Calculations on a pair made of a hydrogen interstitial defect and a native oxygen interstitial ($\mathrm{H_{i}}$–$\mathrm{O_{i}}$) in cubic yttrium sesquioxide (charge -1, atom: Y with 1 H at 2.12 Å and 7 O at 2.28 to 2.42 Å, 2.1 Å from the defect) with DFT (r2SCAN) yield a QTAIM atomic charge of Y in the ground state of 2.20 e and a Bader charge difference Δq of Y (defective minus pristine crystal) of 0.00 e.
Calculations on an added Y atom (bonded to 7 O at 2.10 to 2.67 Å and 1 N at 2.87 Å; 2.8 Å into the monoclinic HfO2(010) from the electrode's outer plane) at Y on Hf's site (2.8 Å into the monoclinic HfO2(010) from the electrode's outer plane) in a stack of TiN(001)/monoclinic HfO$_2$(010)/TiN(001) capacitor with DFT (r2SCAN) (remark: one small model of the interface; the stack has a lower, rebuilt form) yield a topological (Bader) charge of Y in the ground state of 2.24 e and an on-site electron population difference, core-hole state minus ground state, in bands within ~1 eV of E$_F$ of 0.19.
With DFT (r2SCAN), we obtain for yttrium diffusing by the vacancy mechanism in NiSi (nickel monosilicide) [Pnma] (on Ni's site, paired with a vacancy of Ni, axes b < a < c) a QTAIM (Bader) net atomic charge of Y at the saddle point of 1.58 e, an Y magnetic moment at the saddle point of 0.0 μ_B, a relaxation volume at the saddle point of 17.9 Å3, a closest Y-Si contact in the saddle-point configuration of 2.66 angstrom and a closest Y-Ni contact in the saddle-point configuration of 3.00 angstrom.
With rev-vdW-DF2, we obtain for lone yttrium adatom on suspended monolayer 1H-TaS$_2$ with one oxygen dopant replacing an S atom of the upper face (where it lands from above) a Bader charge of Y of 1.85 e, a μ_Y (Hirshfeld) of 0.00 μ_B, a net spin moment of 0 μ_B, a shortest Y-O distance of 2.06 angstrom, a shortest Y-S distance of 2.53 angstrom and a shortest Y-Ta distance of 3.20 angstrom.
With r2SCAN+rVV10, we obtain for isolated Y atom on defective free-standing ML 1T-PtSe$_2$ (one V_Se, upper Se sublayer) (where it lands from above) a Bader charge of Y of 1.78 e, a μ_Y (Hirshfeld) of 0.12 μ_B, a net spin moment of 1 μ_B and a shortest Y-Pt distance of 2.63 angstrom.
Calculations on Y_Rh at the (111) CTB in Rh (elemental rhodium) [Fm$\bar{3}$m] with DFT (r2SCAN) yield an yttrium Bader net charge at the nearest site to the fault plane of 1.57 e, a nearest-neighbor distance of Y on the site nearest the fault plane of 2.75 angstrom, a QTAIM charge of Y at a site remote from the fault of 1.58 e, a d$_{NN}$(Y) far from the fault of 2.744 angstrom and a relaxation volume at a bulk-like site far from the fault plane of 9.4 Å3.
With r2SCAN+rVV10, we obtain for one Y atom on unsupported monolayer h-BN with a hole formed by removing one N and its three neighbours, its 6 rim atoms each bonded to one H (where it lands) a Bader charge of Y of 0.32 e, a μ_Y (Hirshfeld) of 0.77 μ_B, a net spin moment of 1 μ_B, a shortest Y-B distance of 2.62 angstrom and a shortest Y-N distance of 2.62 angstrom.
With DFT (r2SCAN), we obtain for Y substituting for Ga at an intrinsic stacking fault (ISF) on (111) in GaSb (gallium(III) antimonide) [F$\bar{4}$3m] (charge 0) an yttrium Bader net charge at the nearest site to the fault plane of 1.71 e, a nearest-neighbor distance of Y on the site nearest the fault plane of 2.933 angstrom, a QTAIM charge of Y at a site remote from the fault of 1.71 e, a d$_{NN}$(Y) far from the fault of 2.929 angstrom and a relaxation volume at a bulk-like site far from the fault plane of 26.2 Å3.
Calculations on Y on Ru's site at the intrinsic stacking fault on (111) in Ru [Fm-3m] with r2SCAN (VASP) yield an yttrium Bader net charge at the nearest site to the fault plane of 1.4 e, a distance from Y on the site closest to the fault plane to its nearest Ru neighbor of 2.751 angstrom, a distance of the Y atom from its nominal position when occupying the site nearest the fault plane of 0.09 angstrom, a QTAIM charge of Y at a site remote from the fault of 1.5 e, a d$_{min}$(Y–Ru) far from the fault of 2.801 angstrom and an off-center displacement of Y far from the fault of 0.00 angstrom.
With r2SCAN (VASP), we obtain for Y substituting for Au at an intrinsic stacking fault (ISF) on (111) in Au (gold) [Fm$\bar{3}$m] an yttrium Bader net charge at the nearest site to the fault plane of 1.8 e, a distance from Y on the site closest to the fault plane to its nearest Au neighbor of 2.955 angstrom, a distance of the Y atom from its nominal position when occupying the site nearest the fault plane of 0.02 angstrom, a QTAIM charge of Y at a site remote from the fault of 1.8 e, a d$_{min}$(Y–Au) far from the fault of 2.950 angstrom and an off-center displacement of Y far from the fault of 0.00 angstrom.
Calculations on one yttrium atom on free-standing monolayer 1H-MoS$_2$ with a vacancy of one molybdenum and three of its sulfur neighbours (cut from the upper face) (where it lands from below) with r2SCAN+rVV10 yield a Bader charge of Y of 1.76 e, a μ_Y (Hirshfeld) of 0.02 μ_B, a net spin moment of 1 μ_B, a shortest Y-S distance of 2.52 angstrom and a shortest Y-Mo distance of 2.99 angstrom.
Calculations on one Y atom on free-standing graphene with a divacancy whose 4 rim atoms are each terminated by one H (where it lands) with r2SCAN+rVV10 yield a Bader charge of Y of 1.77 e, a μ_Y (Hirshfeld) of 0.00 μ_B, a net spin moment of 0 μ_B, a shortest Y-H distance of 2.27 angstrom and a shortest Y-C distance of 2.36 angstrom.